Computed values

compound & space group & system & functional & remark & ionization potential [eV] & lab value \\
\hline
Ca2SF2 & P-3m1 & (11-20) surface, 9.7 Å film & HISS & - & 5.49 & - \\
CsVS3 & - & (100) slab, slab thickness of about 10 Å, indexed in the ordered cell, S atoms nearest the surface replaced with Se & r²SCAN & - & 4.35 & - \\
orthorhombic Rb2Au2SeTe & Amm2, #38 & (010) surface, 3.5 Å thick layer & HSEsol & doubtful: the cells may differ in a second way, such as a distortion that only some of them made, so their differences needn't come from the stated change & 4.54 & - \\
Ga4Te2SeS & - & isolated sheet & HSEsol & - & 6.04 & - \\
Ba2MgP2 & Cmc21 & (100) surface, 6.6 Å film & HISS & - & 3.53 & - \\
orthorhombic dibarium silicide & Pnma, #62 & (001) surface, 5.0 Å thick layer & HSE06 & - & 1.82 & - \\
tetragonal ordered GaP0.2As0.8 & I-4m2, #119 & (100) surface, 4.0 Å thick layer & r²SCAN & - & 5.47 & - \\
ZrSnS4 & - & isolated sheet & HSE12s & - & 7.40 & - \\
Cd2Zn3Se5 & R3m & (11-20) surface, 8.2 Å film & r²SCAN & - & 6.00 & - \\
monoclinic silver permanganate & P21/c, #14 & (010) surface, 12.5 Å thick layer & PBEsol & - & 6.32 & - \\
ordered MoS0.5Te1.5 & - & Se substituting for Te (Se(Te)) (site 2 of 3) in a sheet, 1/18 substitution & HSE12 & doubtful & 5.75 & - \\
rutile tin dioxide & - & (101) surface, 13.3 Å thick layer & PBEsol & - & 7.29 & SnO2 (P42/mnm): ionisation energy = 8.6 eV \\